Q: What does DFT-r2SCAN give for rhombohedral AlZn₂Ca₄ (space group R3̄m, no. 166)?
A: The average DOS within approximately ±0.4 eV of the Fermi level is 0.631 states/eV per atom.

Task: estimate the HSE03 result for a neutral vacancy on the S sublattice (site 1 of 3) in a sheet of Nb₂PtS₆ (27-site supercell).
Answer: average DOS within approximately ±0.4 eV of the Fermi level 0.200 states/eV per atom

Q: What does DFT-PBEsol give for a neutral vacancy on the Sb sublattice in cubic Os₄BaSb₁₂ (space group Im3̄, no. 204) (34-site supercell)?
A: The average DOS within approximately ±0.4 eV of the Fermi level is 0.546 states/eV per atom.

Task: estimate the r2SCAN+D4 result for monoclinic Sb₈Te₃ (space group C2/m, no. 12).
Answer: average DOS within approximately ±0.4 eV of the Fermi level 0.159 states/eV per atom

Q: What does DFT-r2SCAN give for hexagonal Ga₂PdPtZr₂ (space group P6̄m2, no. 187)?
A: The average DOS within approximately ±0.4 eV of the Fermi level is 0.602 states/eV per atom.

Q: What does DFT-PBEsol give for Cd substituting for In in monoclinic Sn₂InPd₃ (space group C2/m, no. 12) (1 out of 6)?
A: The average DOS within approximately ±0.4 eV of the Fermi level is 0.432 states/eV per atom.

Task: estimate the DFT-PBEsol result for a neutral vacancy on the Si sublattice in hexagonal ordered LaNiGe₀.₅Si₀.₅ (space group P6̄m2, no. 187) (24-site supercell).
Answer: average DOS within approximately ±0.4 eV of the Fermi level 0.920 states/eV per atom

Q: What does v2-sregTM give for monoclinic Sc₈C₂O (space group C2/m, no. 12)?
A: The average DOS within approximately ±0.4 eV of the Fermi level is 1.031 states/eV per atom.

Task: estimate the optB86b-vdW result for PuGe3 (space group Pm-3m) (remark: not the ground state).
Answer: average DOS within approximately ±0.4 eV of the Fermi level 1.543 states/eV per atom, spin polarization near E_F 61.44 % and largest local magnetic moment (spin contribution) 4.836 μB

Task: estimate the DFT (LDA) result for Ta2IrAl3 (space group P63/mmc).
Answer: average DOS within approximately ±0.4 eV of the Fermi level 0.546 states/eV per atom

Q: What does DFT-HSE06 give for a neutral vacancy on the Cu sublattice (next to 12 Cu) in cubic AlCu₇ (space group Fm3̄m, no. 225) (32-site supercell)?
A: The average DOS within approximately ±0.4 eV of the Fermi level is 0.225 states/eV per atom.

Q: What does MVS give for a neutral vacancy on the Cu sublattice in hexagonal CuCaSb (space group P6₃/mmc, no. 194) (24-site supercell)?
A: The average DOS within approximately ±0.4 eV of the Fermi level is 0.147 states/eV per atom.